First-principles data

Ge4SSe3, Sb substituting for Ge (site 1 of 3) in a sheet, substituted fraction x = 1/16 by r2SCAN (remark: doubtful) => work function φ 3.31 eV
MnFe3(110) [P4/mmm], 5.9 Å slab by PBEsol (remark: doubtful) => work function φ 4.95 eV
Pt5Cu(110) [C2/m], 10.7 Å slab by WC => work function φ 5.29 eV
ScTiCo2(110) [P4/mmm], 8.4 Å slab by rMS-RPBEl (remark: doubtful) => work function φ 3.91 eV
LaNi2SbN(100) [Cmcm], 7.5 Å slab by r2SCAN => work function φ 3.94 eV
Ni3Cu5In4(10-10) [P-3m1], 3.7 Å slab by vdW-DF3-opt2 => work function φ 4.35 eV
Y3Ru2Zn [P4/mmm], (110) surface, 4.8 Å film by PBEsol => work function φ 3.30 eV
NbIr(001) [Pmma], 9.6 Å slab by HSE06 => work function φ 4.42 eV
Y5Te(110) [P4/mmm], 13.4 Å slab by rev-vdW-DF2 => work function φ 3.21 eV
HfAuAl(11-20) [P63/mmc], 4.4 Å slab by r2SCAN => work function φ 4.52 eV
Bi3SeS3 [P21/m], (010) surface, 9.6 Å film by PBEsol => work function φ 4.17 eV
RhIr2Te6 [C2/m], (100) surface, 10.0 Å film by WC => work function φ 4.75 eV
La2PdGe2(010) [C2/m], 4.4 Å slab by vdW-DF3-opt1 => work function φ 2.86 eV
Ca2ScPd3, (101) slab, ~10 Å thick, indexed on the ordered crystal's axes by LDA => work function φ 3.52 eV
CrIr5(110) [P4/mmm], 3.8 Å slab by r²SCAN+rVV10 (remark: doubtful: the cells may be in different spin or electronic states, so their differences needn't come from the stated change) => work function φ 5.59 eV
TaNbMoP3(010) [Amm2], 6.5 Å slab by r2SCAN (remark: doubtful: the cells may differ in a second way, such as a distortion that only some of them made, so their differences needn't come from the stated change) => work function φ 4.30 eV